- monoclinic Zn5Y2Si in P21/m, monoclinic, Al atom occupying a Zn lattice site (3-fold site), sublattice concentration 1/20: GGA-PBEsol ΔE_sub -0.18 eV
- hexagonal GeSb4Te7 in P-3m1, Pd substituting for Sb (site 2 of 2), 1 in 16: r²SCAN (remark: doubtful: it includes the strain energy of another functional's geometry) ΔE_sub 0.39 eV
- CuAl2-type NiTa2, Mg atom occupying a Ta lattice site, sublattice concentration 1/16: r2SCAN+rVV10 ΔE_sub 1.39 eV
- hexagonal Ti3Se4 in P63/m, hexagonal, Ag atom occupying a Ti lattice site, sublattice concentration 1/12: GGA-PBEsol ΔE_sub 3.27 eV
- rhombohedral ordered Mg0.25Hg0.5Zn0.25S in R3m, rhombohedral, In atom occupying a Zn lattice site, sublattice concentration 1/4: PET-OMat-S (machine-learned potential) ΔE_sub 0.41 eV
- orthorhombic Sn2InAu4 in Pbam, orthorhombic, Ag atom occupying an Au lattice site (next to 2 Au, 2 In and 3 Sn), sublattice concentration 1/16: r2SCAN+D3(BJ) ΔE_sub 0.47 eV
- GeS2 in I-42d, Cd substituting for Ge, 1 in 10: r²SCAN ΔE_sub 2.41 eV
- tetragonal Pd3Te4 in I41/amd, tetragonal, Cu atom occupying a Pd lattice site (4-fold site), sublattice concentration 1/12: AM05 (remark: doubtful: it includes the strain energy of another functional's geometry) ΔE_sub 0.64 eV
- tetragonal ordered Cd0.8Zn0.2S in I-4, tetragonal, As atom occupying a S lattice site (next to 4 Cd), sublattice concentration 1/15: HSE (remark: doubtful: it includes the strain energy of another functional's geometry) ΔE_sub 2.60 eV
- Nb3Cu2 in I4/mmm, W substituting for Nb (next to 2 Cu and 12 Nb), 1 in 15: rMS-RPBEl (remark: doubtful: it includes the strain energy of another functional's geometry) ΔE_sub -0.10 eV
- HfSiO4 in I41/amd, Re substituting for Hf, 1 in 8: LDA (remark: doubtful: it includes the strain energy of another functional's geometry) ΔE_sub 10.23 eV
- monoclinic Al7Ag2Y3 in C2/m, monoclinic, Sn atom occupying an Al lattice site (6-fold site), sublattice concentration 1/21: PET-MAD-S 1.6 (machine-learned potential) ΔE_sub 0.39 eV
- monoclinic SnPSe3 in P21/c, monoclinic, Ga atom occupying a Sn lattice site, sublattice concentration 1/8: r2SCAN+rVV10 ΔE_sub 0.94 eV
- trigonal Nb3TiZr2N6 in P3m1, trigonal, C atom occupying a N lattice site (site 3 of 6), sublattice concentration 1/24: r²SCAN ΔE_sub 1.68 eV
- trigonal Sn2ZrSc3N2 in P3m1, trigonal, Ti atom occupying a Zr lattice site, sublattice concentration 1/4: r2SCAN+SOC (remark: doubtful: it includes the strain energy of another functional's geometry) ΔE_sub 0.37 eV
- Zn3SSeTe in Pm, Bi substituting for Te (site 1 of 2), 1 in 4: PET-OMat-S (machine-learned potential) ΔE_sub 1.93 eV